{"compound": "free-standing (010) slab of polar orthorhombic (Pca21) Hf₀.₅Zr₀.₅O₂ with 6 cation layers", "system": "c-axis polarization, plane-by-plane Hf/Zr alternation, top and bottom each with 1 × (2 F in place of one O) per 27 Å² cell", "method": "r2SCAN+rVV10", "remark": "not checked against measurements", "bulk-normalized polar displacement at the slab center (component along the bulk polarization) [%]": 109, "magnitude of the in-plane relative cation–anion displacement in the middle of the slab [Å]": 0.313, "magnitude of the cation off-centring relative to the anions, perpendicular to the surface, at the centre of the film [Å]": 0.000}
{"compound": "a free-standing (001) film of 6 cation layers cut from polar orthorhombic (Pca21) ZrO2", "system": "polar axis c, with 1 × (Cl⁻ added on the positive face and H⁺ added on the negative face) per 27 Å² cell", "method": "r2SCAN+rVV10", "remark": "not checked against measurements", "bulk-normalized polar displacement at the slab center (component along the bulk polarization) [%]": 111, "magnitude of the in-plane relative cation–anion displacement in the middle of the slab [Å]": 0.018, "out-of-plane cation displacement relative to the anions at the slab centre (towards the positive face) [Å]": 0.321}